Computed values

r2SCAN meta-GGA gives ordered Nb₄NiSn₀.₅Si₀.₅ [P422] a calculated band gap of 0.00 eV.
r2SCAN meta-GGA predicts that L10 TiGa (-2.4% biaxial strain in the (001) plane) has a lowest optical phonon at the zone centre (negative if imaginary) of 207.6 cm⁻¹.
PBE+U predicts that EuCr₄Al₈ [I4/mmm] has a volume of 15.9 Å³ per atom.
r2SCAN meta-GGA predicts that ordered Si₀.₅Ge₀.₅ [I-4m2] has a density of 4.950 g/cm³, a mean distance to the nearest neighbour of 2.565 Å, a lattice constant a of 4.940 Å, a lattice constant c of 2.769 Å and a mean distance from the Ge site to its 6 nearest neighbours of 2.633 Å.
DFT-LDA gives ordered Sn₀.₇₅Si₀.₂₅C [P-43m] (-1.6% biaxial strain in the (001) plane) a static dielectric constant of 12.7.
TPSS gives BaNi₂PAs [P4mm] (spins ferromagnetic) (remark: doubtful) a density of states within about 0.4 eV of the Fermi level of 0.644 states/eV per atom and a spin polarisation near the Fermi level of -26.98 %.
PET-OMat-S+D3(BJ) (machine-learned potential) gives BiSeBr (bismuth selenobromide) [Pnma] (+0.8% uniaxial strain along [100]) a volume of 29.3 Å³ per atom.
DFT (PBE) predicts that BaPbSn₂O₆ [Amm2] (-1% biaxial strain in the (001) plane) has a calculated band gap of 1.20 eV.
revPBE+SOC predicts that fluorite-type PtGa2 [Fm-3m] has a density of states within about 0.2 eV of the Fermi level of 0.413 states/eV per atom and a mean Fermi velocity of 9.466 10⁵ m/s.
r2SCAN+rVV10 predicts that Bi₅SbSe₂Te₇ [P3m1] has a formation energy of -0.28 eV per atom.
SevenNet-l3i5 (machine-learned potential) predicts that ScSbO₄ [I-4] has a lowest optical phonon at the zone centre (negative if imaginary) of 77.08 cm⁻¹.
PET-OMat-S (machine-learned potential) predicts that ferroelectric orthorhombic hafnium oxide (+2.4% uniaxial strain along [100], other dimensions held) has an energy relative to the unstrained cell of 6.036 meV/atom and a uniaxial stress, positive in tension of 6.414 GPa.
r2SCAN meta-GGA gives NiCuSe₂S₂ [P2/m] a density of states within about 0.2 eV of the Fermi level of 0.526 states/eV per atom.
PET-OMat-S (machine-learned potential) predicts that PbLaNi₂S₆ [Fm-3m] (remark: without LO-TO splitting) has a highest zone-center phonon frequency of 369 cm⁻¹.
Stillinger-Weber (force field) predicts that ordered Cd₀.₇₅Hg₀.₂₅S₀.₇₅Se₀.₂₅ [Pm] has a shear modulus (Hill average) of 34.42 GPa and a Young's modulus (Hill average) of 86.63 GPa.
DFT (PBEsol) predicts that NaZn₂Ge₂ [I4/mmm] has a density of states within about 0.2 eV of the Fermi level of 0.192 states/eV per atom.
LDA (VWN) gives YNbSe₄ [P-6m2] (on the lattice of ScNbSe4) a calculated band gap of 0.00 eV.
DFT (PBEsol) predicts that ordered Al₀.₅In₀.₅GaS₃ [R3] has a calculated smallest direct gap of 1.297 eV.
DFT (PBEsol) gives cesium-I a density of states within about 0.2 eV of the Fermi level of 1.282 states/eV per atom and a mean Fermi velocity of 5.312 10⁵ m/s.
r2SCAN meta-GGA gives ordered Zn₀.₅Cd₀.₅In₂Se₄ [C2] (+1% uniaxial strain along [001]) a calculated smallest direct gap of 1.433 eV.
HSE06@PBE predicts that Ge2HfN4 [P21/m] has a calculated smallest direct gap of 3.119 eV.
MACE-MPA-0 (machine-learned potential) gives ordered Hf₀.₇₅Ti₀.₂₅N [Cmmm] (+1% biaxial strain in the (100) plane) an energy relative to the unstrained cell of 3.279 meV/atom and a mean in-plane stress, positive in tension of 4.616 GPa.
r2SCAN meta-GGA predicts that CdHf₅ [P-62m] has a density of states within about 0.2 eV of the Fermi level of 0.676 states/eV per atom.
DFT (PBEsol) predicts that SiCO₄ [P2] has a lattice constant a of 4.951 Å, a lattice constant b of 4.378 Å, a lattice constant c of 7.935 Å, a density of 3.016 g/cm³, a mean distance to the nearest neighbour of 1.443 Å and a β of the conventional cell of 91.25 °.